Q: What does PBEsol give for Sc3Cu2Zn3 (P-62m, hexagonal)?
A: The incompressibility is 90 GPa.

Q: What does PBEsol give for In3TeIS (P3m1, trigonal)?
A: The incompressibility is 34 GPa.

Task: estimate the PET-OMat-S (machine-learned potential) result for SrCa2As2 (P-3m1, trigonal).
Answer: incompressibility 36 GPa

Task: estimate the PET-OMat-S (machine-learned potential) result for Sc6HfZrCu4 (I4/mmm, tetragonal).
Answer: incompressibility 80 GPa

Q: What does MACE-MPA-0 (machine-learned potential) give for ZrSi4C2Ge3 (Imm2, orthorhombic)?
A: The incompressibility is 80 GPa.

Q: What does PBEsol give for VMoSb4 (Cm)?
A: The incompressibility is 111 GPa.

Task: estimate the MACE-MPA-0 (machine-learned potential) result for LaScInN3 (P2/m, monoclinic).
Answer: incompressibility 134 GPa

Q: What does PET-MAD-S 1.6 (machine-learned potential) give for Mo5W4 (P-3m1)?
A: The incompressibility is 211 GPa.

Task: estimate the PBEsol result for RhPdZnGa (F-43m).
Answer: incompressibility 191 GPa

Task: estimate the MACE-MPA-0+D3(BJ) (machine-learned potential) result for Ga2S5 (C2/m, monoclinic).
Answer: incompressibility 30 GPa

Q: What does MACE-MPA-0 (machine-learned potential) give for In2SnGeS4 (P2/m)?
A: The incompressibility is 56 GPa.

Task: estimate the PET-OMat-S (machine-learned potential) result for Ru3IrGeSi3 (R3, rhombohedral).
Answer: incompressibility 168 GPa